Simulation summary

## ZrCl₄ on dehydrated amorphous SiO₂ with strained, exposed Si and 1.4 free OH/nm², undissociated, 0.69 molecules/nm²
r2SCAN+rVV10 results
remark: one small patch, and a learned potential made the glass; the surface is metastable, as it has a lower form; at best metastable, as a reacted form is lower in r2SCAN+rVV10
net Bader charge of the adsorbate: -0.01 e
adsorption-induced vacuum level shift: 0.28 eV

## amorphous In-Ga-Zn oxide (In:Ga:Zn = 3:1:2), O atom (bonded to 2 In and 2 Zn at 1.96 to 2.23 Å), defect-free, quenched sample 3
LAK on r2SCAN geometries results
remark: such values missed their lab check; a learned potential made the glass
¹⁷O QCC (C_Q): -2.06 MHz

## amorphous InGaZnO₄ quenched at 3 K/ps, Ga atom (bonded to 4 O at 1.80 to 1.89 Å), undefected host, quenched structure no. 1
LAK on r2SCAN geometries results
remark: such values missed their lab check; a learned potential made the glass
⁷¹Ga quadrupolar coupling constant C_Q: -26.0 MHz

## the gas-phase reaction TiH(OMe)3 → TiH(OMe)2 + OMe
ωB97M-V//PBE0-D3(BJ) results
remark: not checked against measurements; unsure, as CCSD(T) disagrees
bond strength as the dissociation enthalpy at T = 298 K: 403.5 kJ mol⁻¹
reaction Gibbs energy, ΔrG, at T = 298 K and p = 1 bar: 352 kJ mol⁻¹
reaction Gibbs energy, ΔrG, at T = 500 K and p = 1 bar: 313 kJ mol⁻¹
reaction Gibbs energy, ΔrG, at T = 700 K and p = 1 bar: 275 kJ mol⁻¹